MgY2HfO6 (#148) | HSE06+BSE | n(589 nm) with excitonic effects: 2.096
Hf2PbSiO8 (#35) | HSE06 | volume per atom: 11.4 Å^3/atom
ZnIn4N4S (#160) | BEEF-vdW | minimum optical phonon frequency ω_min at the Γ point (imaginary modes negative): 42.93 cm^-1
TaV2SiC4 (#156), at 4.5 GPa | HSE12s | electronic density of states near the Fermi level (within about 0.2 eV): 0.159 states/eV per atom
BaLa2Pt (R3m) | PBEsol | minimum optical phonon frequency ω_min at the Γ point (imaginary modes negative): 28.42 cm^-1
FrRbTiCl6 (#216) | r²SCAN | minimum optical phonon frequency ω_min at the Γ point (imaginary modes negative): 43.98 cm^-1 | mean electronic dielectric constant ε_∞: 3.018 | polarization-averaged long-wavelength refractive index: 1.737 | extraordinary minus ordinary refractive index: 0.000
In2BiSb (P-4m2) | LDA | energy of mixing ΔE_mix (reference states: InSb and InBi, both in space group F-43m): 5.152 meV per atom | frequency of the highest optical mode at Γ in the computed cell: 173.0 cm^-1
Ba2Zn2SiPb (#187) | HSE06 | minimum optical phonon frequency ω_min at the Γ point (imaginary modes negative): 50.49 cm^-1
Rb3NbO4 (#139) | r²SCAN | compression modulus: 63 GPa
Pb2SnS3 (#71), +1.5% biaxial strain in the (010) plane, other dimensions held | AM05 (remark: doubtful: the gap is so narrow that the bands may be crossed or inverted) | computed E_g^dir: 0.099 eV
Ta2Ni (#129) | PBEsol | enthalpy of formation: -0.15 eV/atom
PdV2O6 (C2/m) | r²SCAN (remark: doubtful) | harmonic mean of the directional hole effective masses: 1.796 m0
CsKTl2O2 (Cm) | N12 | enthalpy of formation: -0.87 eV/atom
Ti2ZnGa5 (Cmmm) | PET-MAD-S 1.6 (machine-learned potential) | enthalpy of formation: -0.34 eV/atom
Cs4Au2PAs (#38) | PBEsol | compression modulus: 18 GPa
Hf4N (#221), -2.25% uniaxial strain along [001], other dimensions held | HSE06 | computed band gap E_g: 0.00 eV
BaSr3ZnCd (#38) | PBEsol | volume per atom: 38.1 Å^3/atom
SrGaAlS4 (#125) | Hartree-Fock (remark: without LO-TO splitting) | highest phonon wavenumber at q = 0 (without LO–TO splitting): 507 cm^-1
Ca2HfZrSbP3 (#6), +1% biaxial strain in the (001) plane | vdW-DF3-opt2 | electronic density of states near the Fermi level (within about 0.2 eV): 0.177 states/eV per atom
Ca2CrO4 (I4/mmm) | LDA | magnetization M: 0.26 μB/atom
wurtzite-stannite Ag2ZnSiS4, +2% biaxial strain in the (001) plane | r²SCAN | cell parameter a: 7.469 Å | cell length b: 7.185 Å | length of lattice vector c: 6.346 Å | ρ: 4.265 g/cm^3 | mean NN distance: 2.267 Å | smallest first-neighbour distance of sulfur: 2.130 Å [experiment: unstrained Ag2ZnSiS4 (monoclinic, Pc): density 4.366 g/cm³ (calculated from X-ray cell)]
Cs2CaTe2 (Ibam) | HSE06 | computed band gap E_g: 2.96 eV
Ag2VPO6 (#12), +2% biaxial strain in the (010) plane, other dimensions held | PBEsol | strain energy E_s: 3.746 meV per atom | average of the two in-plane principal stresses (tension taken as positive): 2.298 GPa
NiAgIn (#74) | PBEsol | isotropic aggregate V_P: 4.317 km s⁻¹ | aggregate shear-wave velocity V_S: 2.249 km s⁻¹ | Debye characteristic temperature from elastic data: 285.9 K